Calculated properties

Calculations on Cd5HgS5Se (P3m1) with Stillinger-Weber (force field) yield a lowest q = 0 optical phonon frequency ν_opt (minus sign if imaginary) of 36.61 cm-1. With DFT-r2SCAN, we obtain for Ta₃W₂ (No. 12) (cell parameters taken from Nb₂Ta₃) a lowest q = 0 optical phonon frequency ν_opt (minus sign if imaginary) of 97.14 cm-1. With MACE-MPA-0 (machine-learned potential), we obtain for AlIn₃O₆ (No. 187) a lowest q = 0 optical phonon frequency ν_opt (minus sign if imaginary) of 77.27 cm-1. Calculations on Hf₃Te₂ (No. 139) (+0.75% isotropic strain within the (001) plane) with HSE06+D3(BJ) yield a lowest q = 0 optical phonon frequency ν_opt (minus sign if imaginary) of 69.77 cm-1. With DFT-PBEsol, we obtain for Cd₃Sn₂S₂Te₃ (No. 12) (cell parameters taken from Sn₂Ge₃S₂Te₃) a lowest q = 0 optical phonon frequency ν_opt (minus sign if imaginary) of 30.34 cm-1. With SevenNet-l3i5 (machine-learned potential), we obtain for Ta4ON (I-4m2) a lowest q = 0 optical phonon frequency ν_opt (minus sign if imaginary) of -51.91 cm-1. Calculations on Bi₂HfBa (No. 166) (+1% isotropic strain within the (0001) plane) with PET-OMat-S (machine-learned potential) yield a lowest q = 0 optical phonon frequency ν_opt (minus sign if imaginary) of 69.89 cm-1. Calculations on VBaN₂ (No. 129) with DFT-HSE06 yield a lowest q = 0 optical phonon frequency ν_opt (minus sign if imaginary) of -242.2 cm-1. With MACE-MPA-0 (machine-learned potential), we obtain for BaCaIr2Ge6 (Amm2) (at 9 GPa) a lowest q = 0 optical phonon frequency ν_opt (minus sign if imaginary) of 80.29 cm-1. Calculations on In5Al3N8 (Cm) with DFT-r2SCAN yield a lowest q = 0 optical phonon frequency ν_opt (minus sign if imaginary) of 72.08 cm-1. Calculations on Ni2GeO4 (Fd-3m) with PET-OMat-S (machine-learned potential) yield a lowest q = 0 optical phonon frequency ν_opt (minus sign if imaginary) of 152.3 cm-1. Calculations on boron monophosphide (No. 187) (uniaxially strained by -3% along [11̄00], zero transverse strain) with rVV10 yield a lowest q = 0 optical phonon frequency ν_opt (minus sign if imaginary) of 35.96 cm-1. With DFT-PBEsol, we obtain for Ru₃Ta₂Hf (No. 123) a lowest q = 0 optical phonon frequency ν_opt (minus sign if imaginary) of 78.03 cm-1. With CHGNet 0.3.0 (machine-learned potential), we obtain for germanium disulphide (No. 152) (-1.5% isotropic strain within the (0001) plane) a lowest q = 0 optical phonon frequency ν_opt (minus sign if imaginary) of 59.81 cm-1. With optB88-vdW, we obtain for PdMg₅ (No. 189) a lowest q = 0 optical phonon frequency ν_opt (minus sign if imaginary) of 88.39 cm-1. Calculations on In₄NP₂As (No. 160) (at 2 GPa) with DFT-r2SCAN yield a lowest q = 0 optical phonon frequency ν_opt (minus sign if imaginary) of 35.47 cm-1.